Q: What does HSE06 give for a (110)-oriented slab of ordered In₀.₅Ga₀.₅Bi (about 13 Å thick (on the ordered crystal's own axes), with P for the outermost Bi)?
A: The WF is 4.24 eV.

Task: estimate the HISS result for Nb₃Rh (No. 223).
Answer: near-Fermi-level density of states (DOS, window half-width ≈ 0.4 eV) 0.487 states/eV per atom

Q: What does r2SCAN give for Zr5RuSb3 (P63/mcm)?
A: The cell parameter a is 8.694 Å and the lattice parameter c is 5.864 Å.

Q: What does r²SCAN+SOC give for Nb₃VN₄(112̄0) (No. 156) (7.8 Å film) (remark: doubtful: it includes the strain energy of another functional's geometry)?
A: The specific surface energy is 1.45 J/m^2.

Q: What does SevenNet-0 (machine-learned potential) give for W₂Fe₃P (No. 194)?
A: The ΔHf is -0.33 eV atom⁻¹.

Task: estimate the r2SCAN result for SrAg₂AuGa₄ (No. 139) (remark: doubtful: it includes the strain energy of another functional's geometry).
Answer: ΔE_mix vs. P4/mmm SrAg₃Ga₄ and P4/mmm SrAu₃Ga₄ -2.224 meV atom⁻¹

Task: estimate the r2SCAN result for RbAlO2 (I-42d).
Answer: CBM effective mass 0.39 m_0

Q: What does HSE06 give for KVCl₆(110) (No. 216) (13.6 Å film)?
A: The electron affinity is 6.15 eV.

Task: estimate the GAM result for a neutral Ni-on-Sn antisite (site 3 of 3) in Sr2PdNi3Sn4 (P-4m2) (30-atom cell).
Answer: near-Fermi-level density of states (DOS, window half-width ≈ 0.4 eV) 0.639 states/eV per atom

Q: What does PBEsol give for Ta₂Nb₂Ru (No. 12)?
A: The mean atomic volume is 16.6 Å³ per atom.

Q: What does HSE12s give for the Ba_Y defect in YScO₃ (No. 74) (1 in 6)?
A: The calculated largest energy gap near the Fermi level is 3.823 eV, the calculated energy gap between occupied and unoccupied states is 1.829 eV, the net spin magnetization integrated over the cell is 1 μ_B and the highest spin magnetic moment among all atomic sites is 0.698 μ_B.
In the lab, YScO3 (phase not stated) shows a band gap of 5.8 eV (film, co-sputtered on Ge).

Q: What does r²SCAN+SOC give for NbW (No. 38) (remark: doubtful: it includes the strain energy of another functional's geometry)?
A: The ΔHf is -0.03 eV atom⁻¹.

Q: What does HISS give for BiAsTe3 (P21/m) (remark: doubtful)?
A: The CBM effective mass is 0.18 m_0.

Task: estimate the HSE06 result for ordered CuIn₀.₅Al₀.₅Se₂(100) (No. 121) (8.5 Å film).
Answer: IP 5.28 eV

Task: estimate the HISS result for TiCu₃O₄(010) (No. 8) (7.3 Å film).
Answer: calculated band gap 0.00 eV
Measurements on bulk TiCu3O4 (phase not stated) find an optical gap of 2.15 eV ((Ahν)^1/2 plot, UV-Vis DRS Tauc plot).

Task: estimate the HSE06 result for MgCdZn2Te4 (R3m).
Answer: ΔHf -0.70 eV atom⁻¹

Task: estimate the PBEsol result for V₃Fe₂(110) (No. 123) (4.1 Å film).
Answer: calculated band gap 0.00 eV

Task: estimate the r2SCAN result for Y₃Sc₂InN₆ (No. 25) (remark: doubtful).
Answer: CBM effective mass 0.28 m_0

Task: estimate the r2SCAN result for MoCo₅(101̄0) (No. 189) (15.1 Å film) (remark: doubtful).
Answer: calculated band gap 0.00 eV

Task: estimate the WC result for the F_O defect (site 1 of 3) in Ba₅Co₅O₁₄ (No. 164) (1 in 14).
Answer: net spin magnetization integrated over the cell 10 μ_B and highest spin magnetic moment among all atomic sites 2.649 μ_B

Q: What does PBEsol give for InBr₂(001) (No. 52) (10.3 Å film)?
A: The specific surface energy is 0.04 J/m^2.

Q: What does v2-sregTM give for a two-dimensional (2D) nanosheet of VSe₂ (No. 64) (2 layers)?
A: The net magnetic moment μ is 0.33 μB/atom.

Task: estimate the r2SCAN result for the neutral V_Hf defect in Hf₂Zr₂Al₃ (No. 65) (28-atom cell, from the pure elements).
Answer: formation energy 2.56 eV

Q: What does PBEsol give for Zr₂TiRuN₄(100) (No. 11) (10.2 Å film)?
A: The near-Fermi-level density of states (DOS, window half-width ≈ 0.2 eV) is 0.353 states/eV per atom.